Calculated properties

rev-vdW-DF2 predicts that outward diffusion of O at the Si-terminated C49-TiSi2(021) surface (axes a < c < b, the most weakly bound atom of an adsorbed layer of 4.9 O atoms/nm² (4 per cell), with the others left on the surface, from its most stable site up to 2.37 Å deep to that on the surface) (remark: not checked against measurements; the real surface would probably be partly covered by its own adatoms) has an overall barrier (without zero-point energy) of 0.23 eV, a zero-point correction to the barrier of -0.02 eV and a rate prefactor (300 °C) of 7.3e+12 s⁻¹.
HSE06-D3(BJ)//r2SCAN+rVV10 with a ωB97M-V cluster correction predicts that the etch step (*O)3Si(OH) + HF(g) + NH3(g) → (*O)2SiF(OH) + *OH + NH3(g) (HF breaking the Si-O back bond, with NH3 as the proton's relay) on a-SiO2 slab carrying 1.4 free OH per nm² of surface (at the Si that starts bonded to O at 1.62, O at 1.63, O at 1.65 and O at 1.66 Å, whose 1.66 Å bond breaks, 1.45 nm² cell) (remark: r2SCAN+rVV10 missed its lab check on barriers; a higher saddle may lie on the way; one patch of a glass that a learned potential made; one site of one small amorphous model; other bonds change too; the saddle covers only a later part of the step; the saddle may be that of another motion; the surface is metastable, as it has a lower form) has an overall barrier (largest rise from any state to a later one, desorption included) of 0.68 eV.
r2SCAN+rVV10 gives the reaction O-H* + TiCl4 → O-TiCl3* + HCl (first ligand exchange) on hydroxylated α-Al2O3(0001), with 15.3 bridging OH per nm² (1.37 nm² cell) (remark: this method missed its lab check on barriers; the path ends above the lowest product, and the step's own rise may be far lower) an overall barrier (largest rise from any state to a later one, desorption included) of 1.19 eV.
ωB97M-V//r2SCAN+rVV10 gives the ligand transfer F* + SiCl2(CH3)2 → Cl* + SiFCl(CH3)2, which hands Cl to a top Sc atom (originally bonded to 5 F) on ScF3(100) at its fivefold site (1.62 nm² cell) (remark: r2SCAN+rVV10 missed its lab check on barriers; a more strongly bound state lies off this path) an overall barrier (largest rise from any state to a later one, desorption included) of 0.67 eV.
HSE06-D3(BJ)//r2SCAN+rVV10 predicts that the reaction O-H* + ZrCp(NMe2)3 → O-Zr(C5H5)(NMe2)2* + HNMe2 (first ligand exchange) on hydroxylated monoclinic ZrO2(-111) surface with a bridging OH density of 4.5 nm⁻² (1.33 nm² cell) (remark: r2SCAN+rVV10 missed its lab check on barriers; the path ends above the lowest product, and the step's own rise may be far lower; the saddle covers only part of the step; the saddle may be that of another motion) has an overall barrier (largest rise from any state to a later one, desorption included) of 0.32 eV.
r2SCAN+rVV10 on rescaled rev-vdW-DF2 geometries gives outward migration of sulfur at Ta(110) (1.6 S atoms/nm², from its most stable site 2.15 to 4.3 Å deep to that up to 2.15 Å deep) (remark: not checked against measurements; the saddle leads to a state with a displaced host atom) an overall barrier (without zero-point energy) of 1.69 eV.
RPBE on rescaled rev-vdW-DF2 geometries gives penetration of atomic fluorine into the silicon-terminated (112) surface of tetragonal-phase MoSi2 (the most weakly bound atom of an adsorbed layer of 9.7 F atoms/nm² (8 per cell), with the others left on the surface, from its most stable site up to 2.15 Å deep to that 2.15 to 4.3 Å deep) (remark: not checked against measurements; a whole plane shifted sideways, so it may depend on the slab's size; a lower route may have been missed) an overall barrier (without zero-point energy) of 1.21 eV.
r2SCAN+rVV10 gives the etch step *PdF + *F → PdF2(g) (the Pd is an adatom, and takes F from the terrace) on Pd(111) + 1.0 F nm⁻² (terrace) (1.05 nm² cell) (remark: not checked against measurements; r2SCAN+rVV10's magnetism here may be an artefact; the open-shell product is less sure; the saddle may be that of another motion) an overall barrier (largest rise from any state to a later one, desorption included) of 3.54 eV.